According to ωB97M-V//ωB97X-D3(BJ), the gas-phase dissociative ionization e⁻ + ZnMe(SiH3) → ZnMe⁺ + SiH3 + 2 e⁻ (remark: not checked against measurements) has a thermodynamic energy threshold E_thr at 0 K of 10.28 eV.
At the LAK on r2SCAN geometries level, an O atom (bonded to 2 In and 1 Ga; 3.05 Å from the defect) at interstitial H (charge -1; as a hydroxyl; nearest metals Ga at 2.6 Å, Ga at 2.7 Å, Zn at 2.8 Å, In at 2.9 Å and In at 3.0 Å) in amorphous InGaZnO4 of low density (5.53 g/cm³) (remark: such values missed their lab check; a learned potential made the glass; metals trap two of the electrons, and in HSE06 such forms are almost never as stable as charge +1; includes a lasting rearrangement of the glass) shows an oxygen-17 quadrupolar coupling C_Q of 4.59 MHz.
According to harmonic transition-state theory on r2SCAN+rVV10//rev-vdW-DF2, the splitting of surface-bound CHNH2 into surface-bound CHNH and one hydrogen adatom on the silicon/titanium-terminated (131) face of C54 TiSi2 (a-axis shortest, c-axis longest) (remark: the same calculation in rev-vdW-DF2 missed its lab check on barriers) has a 200 °C forward rate constant, log10(k/s⁻¹) of 3.0, a 300 °C forward rate constant, log10(k/s⁻¹) of 4.8, a 400 °C forward rate constant, log10(k/s⁻¹) of 6.0 and a lg(k_rev/s⁻¹) at 300 °C, site-normalised, unit coverages of 3.6.
According to ωB97M-V//r2SCAN+rVV10 with a CCSD(T) cluster correction, the etch step (*O)2SiF2 + HF(g) + H2O(g) → (*O)SiF3 + *OH + H2O(g) (HF breaking the Si-O back bond, with H2O as the proton's relay) on hydroxylated (0001) surface of α-quartz SiO2 with 9.7 geminal silanol groups nm⁻² (1.44 nm² cell) (remark: r2SCAN+rVV10 missed its lab check on barriers; a higher saddle may lie on the way; a lower path may exist; the saddle covers only a later part of the step; the saddle covers only part of the step) has an activation energy of the reverse reaction, measured from the adsorbed products of 0.64 eV.